Calculated properties

rock-salt HfN [Fm-3m]
functional: r2SCAN+rVV10
electronic density of states near the Fermi level (within about 0.2 eV): 0.294 states/eV per atom
Fermi velocity averaged over the Fermi surface: 11.16 10⁵ m/s

Mg2CrB6 [P6/mmm, hexagonal]
functional: WC
remark: doubtful: it includes the strain energy of another functional's geometry
E_form: -0.23 eV per atom

CsCl-type MgAu, +3% equibiaxial strain in (111), other strain components zero
functional: EAM (force field)
frequency of the lowest Γ-point optical mode (negative values denote imaginary frequencies): 214.7 cm⁻¹

SnSiN2O [Cc, monoclinic]
functional: SevenNet-0+D3(BJ) (machine-learned potential)
K_0: 67 GPa

Sn3S5Se [P3m1], +2% uniaxial strain along [11-20], other dimensions held
functional: PBE+D3(BJ)
average electron effective mass: 0.39 mₑ

Li2CuSb [F-43m], +2% biaxial strain in the (001) plane
functional: DFT-r2SCAN
frequency of the lowest Γ-point optical mode (negative values denote imaginary frequencies): 118.3 cm⁻¹

WMoTe4, two-dimensional crystal
functional: DFT-PBEsol
E_form: -0.17 eV per atom

Nb2CN [C2/m, monoclinic], uniaxially strained by +1.5% along [100]
functional: DFT-r2SCAN
distance from nitrogen to the furthest atom in its first coordination sphere: 2.364 Å
average lateral strain: -0.319 %

Cs5NaSe3 [P-62m]
functional: PET-OMAD-S (machine-learned potential)
cell volume per atom: 43.8 Å^3/atom

InGa3B4O12 [R32], -2.4% biaxial strain in the (0001) plane, other dimensions held
functional: DFT-PBE
average in-plane stress (tensile positive): -13.85 GPa

K2HgO2 [I4/mmm, tetragonal]
functional: DFT-PBE
computed smallest valence-to-conduction band gap at the same k-point: 2.094 eV

VMoN2 [P6_3/mmc, hexagonal]
functional: DFT-r2SCAN
electronic density of states near the Fermi level (within about 0.2 eV): 0.274 states/eV per atom